First-principles data

compound & theory & remark & result \\
\hline
PrOI(001) on a RbHoS2(0001) substrate & r²SCAN+rVV10 with HSE06 band edges & 4f levels left out & VBM of PrOI relative to RbHoS2 -3.74 eV; CBM of PrOI relative to RbHoS2 -2.58 eV \\
MgAl2S4/ZrS3 vdW heterojunction & r²SCAN+rVV10 with HSE06 band edges & this method failed a lab check: barrier for holes & VBM of ZrS3 relative to MgAl2S4 -0.680 eV \\